Computed values

Compound; Symmetry; System; Method; Result
decomposition of chemisorbed or physisorbed Al(CH₃)ClF to surface-bound Al(CH₃)Cl and F on Al/Ir-terminated IrAl(110); -; -; RPBE//rev-vdW-DF2; "ETS − EIS, with the adsorbed reactant as initial state 1.03 eV; transition-state energy referenced to the vapour-phase reactant -0.13 eV"
CuAl₂ (copper dialuminide); I4/mcm, tetragonal; He diffusing interstitially, He at the maximum of the energy profile for [001] diffusion, with 4 Al and 4 Cu as neighbors; r2SCAN meta-GGA; "Bader charge on He -0.14 e; helium atomic volume V from Bader partitioning 6.3 Å³"